Hf₅In₃ (#65), V_Hf⁰ (site 1 of 3), 32-atom simulation cell, In-rich chemical potentials by HSE (remark: doubtful: it includes the strain energy of another functional's geometry) => defect formation enthalpy ΔHf 1.6 eV
Sr₂H₂BrI (#99), Cl_I, 1-in-8 replacement by GW (G0W0 from r2SCAN) => theoretical largest energy gap near the Fermi level 5.684 eV, theoretical E_LUMO − E_HOMO 5.684 eV
La₄N₂O (#166), (112̄0) facet, film thickness 9.1 Å by r²SCAN => WF 2.6 eV
Sr3AlO (Pm-3m) by r²SCAN => unit cell dimension a 5.167 angstrom, mass per unit volume 3.682 g/cm^3, mean NN distance 2.797 angstrom, average bond length from Al to its 12 closest atoms 3.653 angstrom
WVS₃Se (#44), v_W⁰, supercell size: 24 atoms by rVV10 => average DOS within approximately ±0.4 eV of the Fermi level 0.406 states/eV per atom, spin polarization P close to the Fermi level -11.90 %, net μ_spin per cell 3.76 μ_B, highest spin magnetic moment among all atomic sites 0.875 μ_B
platinum monosilicide (#140), (101) facet, film thickness 8.0 Å by AM05 => WF 4.5 eV [observed: PtSi (Pnma): work function = 5.4 eV (approximate mid-value of reported values)]
Fe₆GaGe (#123), Pb_Ge, 1-in-4 replacement by GGA-PBEsol => average DOS within approximately ±0.4 eV of the Fermi level 0.681 states/eV per atom, spin polarization P close to the Fermi level -48.31 %, net μ_spin per cell 53.52 μ_B, highest spin magnetic moment among all atomic sites 2.283 μ_B
ordered ScOCl₀.₅Br₀.₅ (#25) by r2SCAN+D3(BJ)-ATM => mean atomic volume 19 Å³/atom
ordered In₀.₆Al₀.₄P₀.₆Sb₀.₄ (#160), (112̄0) facet, film thickness 6.3 Å by GGA-PBEsol => electron affinity χ 4.8 eV
RbTl₃I₄ (#65), Tl_Rb⁰, 32-site supercell, all Δμ = 0 relative to the elemental phases by GGA-PBEsol => defect formation enthalpy ΔHf 1.8 eV
IrPd3Al4 (R3), Ga substituting for Al (next to 6 Al, 2 Ir and 5 Pd), 1 in 16 by HSE => average DOS within approximately ±0.4 eV of the Fermi level 0.317 states/eV per atom
RhBO₃ (#167), Pb_Rh, 1-in-8 replacement by GGA-PBEsol => energy of substitution 0.8 eV
WVS₂Se₂ (#6), Sᵢ⁰, 24-site supercell, all Δμ = 0 relative to the elemental phases by GGA-PBEsol (remark: doubtful: it includes the strain energy of another functional's geometry) => defect formation enthalpy ΔHf 1.2 eV
In₆HgTe₄ (#2), (110) facet, film thickness 4.0 Å by GGA-PBEsol => surface energy per unit area 0.2 J m-2
Ag₂ZrCl₆ (#148), (0001) facet, film thickness 5.8 Å by GGA-PBEsol => theoretical smallest valence-to-conduction band gap at the same k-point 2.224 eV
Mg4Zn4S7Se (Pm), neutral S vacancy (site 2 of 7), 32-atom cell by DSH => theoretical largest energy gap near the Fermi level 2.525 eV, theoretical E_LUMO − E_HOMO 2.525 eV
Sc₂HfIn (#123) by PET-OMat-S (machine-learned potential) => bulk modulus B 71 GPa
MgBe₃Cd₂Se₆ (#1) by HSE => theoretical electronic band gap 3.0 eV
In4Bi (C2/m), (001) surface, 16.5 Å film by HSE => WF 3.9 eV
Nb₃CoBi (#11) by mBEEF => theoretical electronic band gap 0.0 eV
Ba₂PtPd (#11), (100) facet, film thickness 11.4 Å by TM (remark: doubtful: it includes the strain energy of another functional's geometry) => surface energy per unit area 0.7 J m-2
Ba₂CaRuO₆ (#225), (110) facet, film thickness 5.9 Å by HSE (remark: not the ground state) => magnetic moment per atom 0.2 μ_B/atom
YbCoIn₅ (#123), In_Yb⁰, supercell size: 28 atoms by r²SCAN => mean outward NN displacement Δr around the defect 0.001 angstrom, maximum host-atom displacement Δr_max 0.106 angstrom
ZrAuGa (#156), Au_Zr⁰, 54-site supercell, all Δμ = 0 relative to the elemental phases by r²SCAN => defect formation enthalpy ΔHf 2.6 eV